According to DFT (PBEsol), the (10-11) face of intermetallic AgCu<sub>2</sub>Sn<sub>4</sub> in R-3m (3.7 Å film) has an electron work function of 4.4 eV.
According to hybrid DFT (HSE06), Ta substituting for Nb (site 3 of 6) in Nb3S5 in P1 (1 in 12) has a calculated E<sub>LUMO</sub> − E<sub>HOMO</sub> of 0.000 eV.
At the PBEsol+D3(BJ) level, the (10-10) face of intermetallic CsSnBi in P6<sub>3</sub>mc (7.9 Å film) (remark: doubtful: it includes the strain energy of another functional's geometry) shows a surface energy γ of 0.6 J m-2.
At the DFT (PBEsol) level, Zr2PtNi in Pmn21 shows a heat of formation of -0.8 eV/atom.
According to DFT (PBEsol), intermetallic Sr<sub>2</sub>MgIn<sub>2</sub> in P4/mbm has a heat of formation of -0.3 eV/atom.
At the hybrid DFT (HSE06) level, RbAlSbH in R3m shows a V/N of 28 Å³/atom.
At the HISS level, the (110) face of intermetallic NiAl<sub>5</sub> in P4/mmm (7.9 Å film) (remark: doubtful: it includes the strain energy of another functional's geometry) shows a surface energy γ of 1.3 J m-2.
According to r2SCAN+SOC, Lu<sub>3</sub>ScC<sub>2</sub>F<sub>4</sub> in Cm (remark: doubtful: it includes the strain energy of another functional's geometry) has a heat of formation of -2.7 eV/atom.
According to PBEsol+DMFT, HfNb2TiO8 in C2 has a largest screened d-shell local moment in the paramagnetic phase of 0.946 μB and a largest instantaneous d-electron local moment of 1.378 μB.
According to OFR2, a neutral Al-on-Fe antisite (site 2 of 2) in Fe6AlGe in P-6m2 (24-atom cell) has a DOS within ~0.4 eV of E<sub>F</sub> of 0.674 states/eV per atom, a spin polarisation near the Fermi level of -28.81 %, a net spin magnetization integrated over the cell of 37.49 μB and a maximum local spin moment of 2.348 μB.
According to PET-OMat-S (machine-learned potential), Fe4CoPt3 in I4/mmm has a stiffness matrix element C44 of 99.65 GPa, a ν (Hill average) of 0.327, a longitudinal sound speed in the polycrystalline material of 4.535 km s⁻¹, a transverse acoustic velocity v<sub>T</sub> in polycrystalline form of 2.298 km s⁻¹ and a θ<sub>D</sub> from the mean sound velocity of 323.0 K.
At the DFT (r2SCAN) level, a copper dopant on a rhodium site in intermetallic SrMgRh<sub>4</sub> in F-43m (3.12% Cu) shows a DOS within ~0.4 eV of E<sub>F</sub> of 0.935 states/eV per atom.